Computed values

| Compound | System | Functional | Remark | Result |
|---|---|---|---|---|
| adlayer of MoCp on Mo(321) | 1.11 nm² cell | RPBE//rev-vdW-DF2 | not checked against measurements | average formation energy per adsorbed species at 0.9 per square nanometre, referred to solid molybdenum and the gases CH4 and H2 5.19 eV; average formation energy per adsorbed species at 1.8 per square nanometre, referred to solid molybdenum and the gases CH4 and H2 5.23 eV; average formation energy per adsorbed species at 2.7 per square nanometre, referred to solid molybdenum and the gases CH4 and H2 5.34 eV; average formation energy per adsorbed species at 3.6 per square nanometre, referred to solid molybdenum and the gases CH4 and H2 5.89 eV; average formation energy per adsorbed species at 4.5 per square nanometre, referred to solid molybdenum and the gases CH4 and H2 6.53 eV; average formation energy per adsorbed species at 6.3 per square nanometre, referred to solid molybdenum and the gases CH4 and H2 7.62 eV |
| CH3CH(CH3)O adlayer on the Si-terminated TiSi(210) surface (b < c < a) | 0.97 nm² cell | RPBE//rev-vdW-DF2 | not checked against measurements | ΔE_f per adsorbate at θ = 1.0 nm⁻² (ref. CH4(g), H2O(g), H2(g)) 1.83 eV; ΔE_f per adsorbate at θ = 2.1 nm⁻² (ref. CH4(g), H2O(g), H2(g)) 1.85 eV; ΔE_f per adsorbate at θ = 3.1 nm⁻² (ref. CH4(g), H2O(g), H2(g)) 1.94 eV; ΔE_f per adsorbate at θ = 4.1 nm⁻² (ref. CH4(g), H2O(g), H2(g)) 2.03 eV; ΔE_f per adsorbate at θ = 5.1 nm⁻² (ref. CH4(g), H2O(g), H2(g)) 2.61 eV |
| adlayer of Cp on Si-terminated hexagonal MoSi2(10-11) | 1.78 nm² cell | rev-vdW-DF2 | not checked against measurements; lies above a mixture of thinner and denser layers in rev-vdW-DF2 | mean formation energy per adsorbate at 1.1 per nm², against CH4(g) and H2(g) 5.49 eV |
| CH3C overlayer on NiSi(111) with both Ni and Si exposed | 1.16 nm² cell | RPBE//rev-vdW-DF2 | not checked against measurements; the surface itself rearranges; at best metastable in rev-vdW-DF2; a forced packing, past saturation | mean formation energy per adsorbate at 11.2 per nm², against CH4(g) and H2(g) 3.66 eV |
| adlayer of CoCp on Si-terminated CoSi2(111) | 1.49 nm² cell | RPBE//rev-vdW-DF2 | not checked against measurements | average formation energy per adsorbed species at 4.7 per square nanometre, referred to solid cobalt and the gases CH4 and H2 7.20 eV |
| N(CH3)2-covered Si-terminated PtSi(011) (cell axes b < a < c) | 1.58 nm² cell | rev-vdW-DF2 | not checked against measurements; the surface itself rearranges | ΔE_f per adsorbate at θ = 5.7 nm⁻² (ref. CH4(g), NH3(g), H2(g)) 0.95 eV |
| O/Ir(111) adlayer system with atomic O | 1.03 nm² cell | RPBE//rev-vdW-DF2 | - | adlayer formation energy per adsorbate at 13.6/nm², with gas-phase O2 as the reference state -0.79 eV |
| adlayer of CN on the Si termination of TaSi2(10-12) | 1.53 nm² cell | rev-vdW-DF2 | not checked against measurements; the surface itself rearranges; at best metastable in rev-vdW-DF2 | ΔE_f per adsorbate at θ = 9.2 nm⁻² (ref. CH4(g), NH3(g), H2(g)) 2.43 eV |
| CH adlayer on the Si-terminated HfSi(210) surface (b < c < a) | 1.07 nm² cell | r²SCAN+rVV10//rev-vdW-DF2 | not checked against measurements | mean formation energy per adsorbate at 0.9 per nm², against CH4(g) and H2(g) 1.15 eV; mean formation energy per adsorbate at 3.7 per nm², against CH4(g) and H2(g) 1.20 eV; mean formation energy per adsorbate at 5.6 per nm², against CH4(g) and H2(g) 1.31 eV; mean formation energy per adsorbate at 7.5 per nm², against CH4(g) and H2(g) 1.37 eV; mean formation energy per adsorbate at 8.4 per nm², against CH4(g) and H2(g) 1.45 eV; mean formation energy per adsorbate at 9.4 per nm², against CH4(g) and H2(g) 1.54 eV |
| N adlayer on the mixed Al/Ni-terminated NiAl(110) surface | 0.94 nm² cell | rev-vdW-DF2 | not checked against measurements; the surface itself rearranges | adlayer formation energy per adsorbate at 6.4/nm², with gas-phase N2 as the reference state -0.20 eV; adlayer formation energy per adsorbate at 10.7/nm², with gas-phase N2 as the reference state -0.17 eV |
| CH3O overlayer on δ-Ni2Si(100) with Ni termination (Miller indices for b < a < c) | 1.05 nm² cell | r²SCAN+rVV10//rev-vdW-DF2 | not checked against measurements; the surface itself rearranges | ΔE_f per adsorbate at θ = 8.6 nm⁻² (ref. CH4(g), H2O(g), H2(g)) 0.67 eV; ΔE_f per adsorbate at θ = 9.6 nm⁻² (ref. CH4(g), H2O(g), H2(g)) 0.81 eV |
| N/Rh(211) adlayer system with atomic N | 1.07 nm² cell | rev-vdW-DF2 | the surface itself rearranges | adlayer formation energy per adsorbate at 9.4/nm², with gas-phase N2 as the reference state -0.09 eV; adlayer formation energy per adsorbate at 13.1/nm², with gas-phase N2 as the reference state 0.30 eV; adlayer formation energy per adsorbate at 18.7/nm², with gas-phase N2 as the reference state 0.74 eV |
| an adlayer of atomic Si on Si/Ti-terminated C54-TiSi2(131) (axes a < b < c) | 1.11 nm² cell | r²SCAN+rVV10//rev-vdW-DF2 | not checked against measurements | mean formation energy per adsorbate at 0.9 per nm², against SiH4(g) and H2(g) -0.80 eV; mean formation energy per adsorbate at 2.7 per nm², against SiH4(g) and H2(g) -0.74 eV; mean formation energy per adsorbate at 8.1 per nm², against SiH4(g) and H2(g) -0.31 eV; mean formation energy per adsorbate at 10.9 per nm², against SiH4(g) and H2(g) -0.31 eV; mean formation energy per adsorbate at 13.6 per nm², against SiH4(g) and H2(g) -0.29 eV; mean formation energy per adsorbate at 16.3 per nm², against SiH4(g) and H2(g) -0.16 eV |
| adlayer of TiCp on Al-terminated γ-TiAl(110) | 1.37 nm² cell | rev-vdW-DF2 | not checked against measurements; the program warned about an electronic state | average formation energy per adsorbed species at 1.5 per square nanometre, referred to solid titanium and the gases CH4 and H2 3.75 eV |
| an adlayer of OH on Al/Co-terminated CoAl(110) | 0.91 nm² cell | rev-vdW-DF2 | not checked against measurements; lies above a mixture of thinner and denser layers in rev-vdW-DF2 | mean formation energy per adsorbate at 6.6 per nm², against H2O(g) and H2(g) -0.88 eV; mean formation energy per adsorbate at 8.8 per nm², against H2O(g) and H2(g) -0.87 eV |
| an adlayer of NH on Ru(10-11) | 0.93 nm² cell | optB88-vdW//rev-vdW-DF2 | - | mean formation energy per adsorbate at 13.0 per nm², against NH3(g) and H2(g) -0.15 eV; mean formation energy per adsorbate at 15.1 per nm², against NH3(g) and H2(g) 0.15 eV |
| atomic Cl adlayer on Si-terminated NiSi2(111) | 1.15 nm² cell | rev-vdW-DF2 | not checked against measurements; the surface itself rearranges; may be far too high, as forms that rebuild the surface were set aside | adlayer formation energy per adsorbate at 12.2/nm², with gas-phase Cl2 as the reference state -1.48 eV; adlayer formation energy per adsorbate at 13.0/nm², with gas-phase Cl2 as the reference state -1.31 eV |
| (CH3)3CN adsorbate layer on the N termination of ε-TaN(10-11) | 1.12 nm² cell | optB88-vdW//rev-vdW-DF2 | not checked against measurements; a forced packing, past saturation | ΔE_f per adsorbate at θ = 4.5 nm⁻² (ref. CH4(g), NH3(g), H2(g)) 1.99 eV |
| adlayer of Cp on Co/Si-terminated CoSi(100) | 1.56 nm² cell | rev-vdW-DF2 | not checked against measurements | mean formation energy per adsorbate at 0.6 per nm², against CH4(g) and H2(g) 4.80 eV; mean formation energy per adsorbate at 1.3 per nm², against CH4(g) and H2(g) 4.77 eV; mean formation energy per adsorbate at 1.9 per nm², against CH4(g) and H2(g) 4.80 eV; mean formation energy per adsorbate at 2.6 per nm², against CH4(g) and H2(g) 4.81 eV; mean formation energy per adsorbate at 3.8 per nm², against CH4(g) and H2(g) 5.32 eV; mean formation energy per adsorbate at 4.5 per nm², against CH4(g) and H2(g) 5.60 eV |
| NH/Co(0001) | 0.85 nm² cell | r²SCAN+rVV10//rev-vdW-DF2 | not checked against measurements; its magnetic state may differ from rev-vdW-DF2's | mean formation energy per adsorbate at 16.5 per nm², against NH3(g) and H2(g) 0.58 eV; mean formation energy per adsorbate at 18.8 per nm², against NH3(g) and H2(g) 0.78 eV |
| (CH3)3CN/W(110) | 1.78 nm² cell | RPBE//rev-vdW-DF2 | not checked against measurements | ΔE_f per adsorbate at θ = 0.6 nm⁻² (ref. CH4(g), NH3(g), H2(g)) 2.43 eV; ΔE_f per adsorbate at θ = 1.1 nm⁻² (ref. CH4(g), NH3(g), H2(g)) 2.41 eV; ΔE_f per adsorbate at θ = 1.7 nm⁻² (ref. CH4(g), NH3(g), H2(g)) 2.44 eV; ΔE_f per adsorbate at θ = 2.2 nm⁻² (ref. CH4(g), NH3(g), H2(g)) 2.45 eV; ΔE_f per adsorbate at θ = 2.8 nm⁻² (ref. CH4(g), NH3(g), H2(g)) 2.70 eV; ΔE_f per adsorbate at θ = 3.4 nm⁻² (ref. CH4(g), NH3(g), H2(g)) 3.04 eV |
| an adlayer of SiCl on Ru/Si-terminated CsCl-type RuSi(110) | 0.97 nm² cell | r²SCAN+rVV10//rev-vdW-DF2 | not checked against measurements; the surface itself rearranges | ΔE_f per adsorbate at θ = 12.3 nm⁻² (ref. SiH4(g), HCl(g), H2(g)) -0.54 eV |
| OH/Pt(111) | 1.29 nm² cell | RPBE//rev-vdW-DF2 | - | mean formation energy per adsorbate at 17.1 per nm², against H2O(g) and H2(g) 1.36 eV |
| P/Ni(111) adlayer system with atomic P | 0.85 nm² cell | rev-vdW-DF2 | not checked against measurements | mean formation energy per adsorbate at 16.5 per nm², against PH3(g) and H2(g) -0.95 eV; mean formation energy per adsorbate at 18.9 per nm², against PH3(g) and H2(g) -0.77 eV |
| an adlayer of Cp on Mo/N-terminated β-Mo2N(001) | 1.62 nm² cell | rev-vdW-DF2 | not checked against measurements; a forced packing, past saturation; the program warned about an electronic state | mean formation energy per adsorbate at 4.3 per nm², against CH4(g) and H2(g) 4.73 eV; mean formation energy per adsorbate at 5.6 per nm², against CH4(g) and H2(g) 5.38 eV |
| an adlayer of hfac on Cu(111) | 1.41 nm² cell, hfac: hexafluoroacetylacetonate | RPBE//rev-vdW-DF2 | not checked against measurements; lies above a mixture of thinner and denser layers in rev-vdW-DF2 | adlayer energy of formation normalised per adsorbate, 1.4 adsorbates per nm², reference gases H2O, CH4, HF and H2 12.19 eV |
| P/θ-CuAl2(001) adlayer system with atomic P on the Al termination | 1.46 nm² cell | rev-vdW-DF2 | not checked against measurements; the surface itself rearranges | mean formation energy per adsorbate at 5.5 per nm², against PH3(g) and H2(g) -1.53 eV; mean formation energy per adsorbate at 6.2 per nm², against PH3(g) and H2(g) -1.40 eV; mean formation energy per adsorbate at 6.8 per nm², against PH3(g) and H2(g) -1.29 eV; mean formation energy per adsorbate at 8.2 per nm², against PH3(g) and H2(g) -1.05 eV |
| an adlayer of CH3O on Sc/Si-terminated ScSi(010) (axes c < a < b) | 1.16 nm² cell | r²SCAN+rVV10//rev-vdW-DF2 | not checked against measurements | ΔE_f per adsorbate at θ = 0.9 nm⁻² (ref. CH4(g), H2O(g), H2(g)) -0.64 eV; ΔE_f per adsorbate at θ = 2.6 nm⁻² (ref. CH4(g), H2O(g), H2(g)) -0.65 eV |